DFT results

crystal & system & functional & remark & isotropic HFCC for ¹³C [MHz] & b(¹³C) (where A∥ = a + 2b) [MHz] \\
\hline
4H-SiC & phosphorus–titanium complex (P_C–Ti_Si), 4H polytype, charge 0, spin 1/2, on the quasi-cubic site of C and the quasi-cubic site of Si, about Cs symmetry, nucleus: C with 4 Si at 1.87 to 1.89 Å, 4.04 Å from the atom with the most spin, mean of 2 alike & r²SCAN on HSE06 geometries & not fully relaxed; in a test radical the isotropic part was over 25% off the all-electron value & 20.8 & 1.02 \\